Simulation summary

Task: estimate the DFT-r2SCAN result for an O atom (bonded to 2 Ga and 1 Zn; 3.99 Å from the defect) at an O vacancy holding one H (charge +1; as H on metal; the missing O was bonded to 3 Ga; nearest metals Ga at 1.8 Å, Ga at 2.0 Å, Ga at 2.5 Å, Ga at 3.4 Å and In at 3.6 Å) in amorphous 1:4:1 indium-gallium-zinc oxide (remark: such values missed their lab check; a learned potential made the glass).
Answer: oxygen-17 quadrupolar coupling C_Q 5.66 MHz and quadrupolar asymmetry parameter η$_Q$ 0.60

Task: estimate the HSE06 on r2SCAN geometries result for an O atom (bonded to 1 In and 2 Ga; 2.79 Å from the defect) at an O vacancy (charge 0; the missing O was bonded to 3 Ga; nearest metals Ga at 1.6 Å, Ga at 2.0 Å, Ga at 2.1 Å, In at 3.3 Å and Ga at 3.4 Å) in a-InGaO (In:Ga = 1:2) (remark: such values missed their lab check; a learned potential made the glass; includes a lasting rearrangement of the glass).
Answer: oxygen-17 quadrupolar coupling C_Q -2.46 MHz

Q: What does HSE06 on r2SCAN geometries give for an O atom (bonded to 3 Ga; 3.18 Å from the defect) at interstitial H (charge -1; as H on metal; nearest metals Ga at 1.5 Å, Ga at 2.7 Å, Ga at 2.8 Å, Ga at 2.9 Å and Ga at 3.1 Å) in a-InGaO (In:Ga = 1:5) (remark: such values missed their lab check; a learned potential made the glass; usually not the lowest form at this charge)?
A: The oxygen-17 quadrupolar coupling C_Q is 5.86 MHz.

Q: What does HSE06 on r2SCAN geometries give for an O atom (bonded to 1 Ga and 2 Zn; 3.17 Å from the defect) at an O vacancy (charge +2; the missing O was bonded to 4 Zn; nearest metals Zn at 1.8 Å, Zn at 2.1 Å, Zn at 2.4 Å, Zn at 2.5 Å and Ga at 3.0 Å) in amorphous Ga-Zn oxide (Ga:Zn = 1:1) (remark: such values missed their lab check; a learned potential made the glass)?
A: The oxygen-17 quadrupolar coupling C_Q is 4.98 MHz.